| formula | space group | case | theory | result |
|---|---|---|---|---|
| Ag2MnSeO6 | R3 | - | SevenNet-0+D3(BJ) (machine-learned potential) | elastic tensor component C44 7.94 GPa; Poisson's ratio (Voigt–Reuss–Hill average) 0.395 |
| Sc4GaC2Pb | P-6m2 | - | PET-OMat-S (machine-learned potential) | elastic tensor component C44 41.45 GPa; Poisson's ratio (Voigt–Reuss–Hill average) 0.232; speed of sound (longitudinal, polycrystalline) 5.348 km s⁻¹; shear sound speed (polycrystalline) 3.161 km s⁻¹; elastic Debye temperature θ_D 395.9 K |
| Fe3IrSi4 (iron iridium silicide) | R3, No. 146 | - | PET-OMat-S (machine-learned potential) | elastic tensor component C44 101.1 GPa; Poisson's ratio (Voigt–Reuss–Hill average) 0.274; speed of sound (longitudinal, polycrystalline) 6.417 km s⁻¹; shear sound speed (polycrystalline) 3.579 km s⁻¹; elastic Debye temperature θ_D 522.2 K |
| Ir-Ag-Co-Cu compound IrAgCoCu | P3m1, No. 156 | - | SevenNet-l3i5 (machine-learned potential) | elastic tensor component C44 43.18 GPa; Poisson's ratio (Voigt–Reuss–Hill average) 0.342; speed of sound (longitudinal, polycrystalline) 4.528 km s⁻¹; shear sound speed (polycrystalline) 2.221 km s⁻¹; elastic Debye temperature θ_D 308.4 K |
| SrMnAgP (strontium manganese silver phosphide) | P4/nmm, No. 129 | - | PET-OMat-S (machine-learned potential) | elastic tensor component C44 11.00 GPa; Poisson's ratio (Voigt–Reuss–Hill average) 0.319; speed of sound (longitudinal, polycrystalline) 3.904 km s⁻¹; shear sound speed (polycrystalline) 2.011 km s⁻¹; elastic Debye temperature θ_D 243.7 K |
| Fe7InN2 (iron indium nitride) | P4/mmm, No. 123 | - | MACE-MPA-0 (machine-learned potential) | elastic tensor component C44 78.76 GPa; Poisson's ratio (Voigt–Reuss–Hill average) 0.300; speed of sound (longitudinal, polycrystalline) 5.841 km s⁻¹; shear sound speed (polycrystalline) 3.123 km s⁻¹; elastic Debye temperature θ_D 464.6 K |
| BaBiSbO6 | P312, No. 149 | in the unit cell of BaBiAsO6 | SevenNet-0 (machine-learned potential) | elastic tensor component C44 38.09 GPa; Poisson's ratio (Voigt–Reuss–Hill average) 0.357; speed of sound (longitudinal, polycrystalline) 4.810 km s⁻¹; shear sound speed (polycrystalline) 2.266 km s⁻¹; elastic Debye temperature θ_D 300.5 K |
| Sr2IrCu | R3m | - | PET-OMat-S (machine-learned potential) | elastic tensor component C44 13.07 GPa; Poisson's ratio (Voigt–Reuss–Hill average) 0.279; speed of sound (longitudinal, polycrystalline) 3.274 km s⁻¹; shear sound speed (polycrystalline) 1.814 km s⁻¹; elastic Debye temperature θ_D 191.5 K |
| Mg2PdGaO6 (magnesium palladium gallium oxide) | R3, No. 146 | - | SevenNet-l3i5 (machine-learned potential) | elastic tensor component C44 48.39 GPa; Poisson's ratio (Voigt–Reuss–Hill average) 0.358; speed of sound (longitudinal, polycrystalline) 6.719 km s⁻¹; shear sound speed (polycrystalline) 3.156 km s⁻¹; elastic Debye temperature θ_D 482.1 K |
| LaTeF | P4/nmm, No. 129 | - | SevenNet-l3i5 (machine-learned potential) | elastic tensor component C44 29.12 GPa; Poisson's ratio (Voigt–Reuss–Hill average) 0.325; speed of sound (longitudinal, polycrystalline) 3.915 km s⁻¹; shear sound speed (polycrystalline) 1.995 km s⁻¹; elastic Debye temperature θ_D 231.2 K |
| Ga5Al2As5Sb2 | R3m, No. 160 | - | PET-OMAD-S+D3(BJ) (machine-learned potential) | elastic tensor component C44 30.72 GPa; Poisson's ratio (Voigt–Reuss–Hill average) 0.273; Vickers hardness H_V from an empirical formula 5.148 GPa; speed of sound (longitudinal, polycrystalline) 4.615 km s⁻¹; shear sound speed (polycrystalline) 2.580 km s⁻¹; elastic Debye temperature θ_D 298.0 K |
| CrSn4C5 (chromium tin carbide) | P3m1, No. 156 | - | PET-OMat-S (machine-learned potential) | elastic tensor component C44 59.98 GPa; Poisson's ratio (Voigt–Reuss–Hill average) 0.245; speed of sound (longitudinal, polycrystalline) 6.060 km s⁻¹; shear sound speed (polycrystalline) 3.522 km s⁻¹; elastic Debye temperature θ_D 468.0 K |
| Mg-Hf-Ni compound MgHf2Ni9 | P4/mmm, No. 123 | - | PET-OMat-S (machine-learned potential) | elastic tensor component C44 107.3 GPa; Poisson's ratio (Voigt–Reuss–Hill average) 0.287; speed of sound (longitudinal, polycrystalline) 5.167 km s⁻¹; shear sound speed (polycrystalline) 2.822 km s⁻¹; elastic Debye temperature θ_D 403.0 K |
| CsGaCdCl6 (cesium gallium cadmium chloride) | P312, No. 149 | - | MACE-MPA-0 (machine-learned potential) | elastic tensor component C44 5.07 GPa; Poisson's ratio (Voigt–Reuss–Hill average) 0.314; speed of sound (longitudinal, polycrystalline) 2.836 km s⁻¹; shear sound speed (polycrystalline) 1.477 km s⁻¹; elastic Debye temperature θ_D 152.1 K |
| La2PbI2 | R-3m | - | PET-OMat-S+D3(BJ) (machine-learned potential) | elastic tensor component C44 10.80 GPa; Poisson's ratio (Voigt–Reuss–Hill average) 0.288 |
| Hf-Rh-In compound Hf6RhIn2 | P-62m, No. 189 | - | SevenNet-0 (machine-learned potential) | elastic tensor component C44 25.13 GPa; Poisson's ratio (Voigt–Reuss–Hill average) 0.429; speed of sound (longitudinal, polycrystalline) 3.171 km s⁻¹; shear sound speed (polycrystalline) 1.118 km s⁻¹; elastic Debye temperature θ_D 136.2 K |